Calculated properties

Compound & System & Theory & Remark & Quadrupole coupling C_Q of ¹⁷O [MHz] & Field-gradient asymmetry η \\
\hline
InGaZnO$_4$ in a low-density amorphous state at 5.53 g/cm³ & O atom (bonded to 2 Ga and 1 Zn; 2.98 Å from the defect) at interstitial H (charge -1; as a hydroxyl; nearest metals Zn at 2.4 Å, Zn at 2.5 Å, Zn at 2.6 Å, In at 3.3 Å and Ga at 3.4 Å) & DFT-r2SCAN & such values missed their lab check; a learned potential made the glass; it may ionize in a larger cell; metals trap two of the electrons, and in HSE06 such forms are almost never as stable as charge +1; includes a lasting rearrangement of the glass & 4.61 & 0.31 \\